DFT results

## clean (111) facet of Cu, reaction [C5H7N2]* + Ru(tmm)(CO)3 → [C5H7N2]Ru(tmm)(CO)2* + CO (Ru(tmm)(CO)3 = tricarbonyl(trimethylenemethane)ruthenium) at a full inhibitor layer of 1,3-dimethylimidazol-2-ylidene (bound by IMe → C5H7N2* + ½ H2; 3.4 per nm²), less one molecule per cell,, 1.48 nm² cell, gas at 10 Pa
transition-state theory on r²SCAN+rVV10 results
remark: not checked against measurements; from a constrained structure, not a true saddle; with estimated vibrations
log₁₀ of the Arrhenius prefactor for the surface reaction starting from the adsorbed state, in s⁻¹, at 250 °C: 12.6
base-10 logarithm of the unimolecular rate constant from the adsorbed state in s⁻¹ at 250 °C: -18.1

## bare Ru(0001), reaction Ru(tmm)(CO)3 → Ru(tmm)(CO)2* + CO* (Ru(tmm)(CO)3 = tricarbonyl(trimethylenemethane)ruthenium) at a full inhibitor layer of phenol (bound by phenol → C6H5O* + ½ H2; 2.5 per nm²), 1.57 nm² cell, gas at 10 Pa
transition-state theory on optB88-vdW//r²SCAN+rVV10 results
remark: not checked against measurements; from a constrained structure, not a true saddle; the inhibitors move aside, over an unknown barrier; the top may be a constrained point on the way into the layer; with estimated vibrations
k_B T² d ln k/dT for the reaction from the adsorbed state at 250 °C: 1.31 eV
base-10 logarithm of the unimolecular rate constant from the adsorbed state in s⁻¹ at 250 °C: -0.6
log10 of the reverse rate constant in s⁻¹ at 250 °C: 4.4
lg(r_f / s⁻¹) per site, reverse reaction excluded, T = 250 °C: -8.3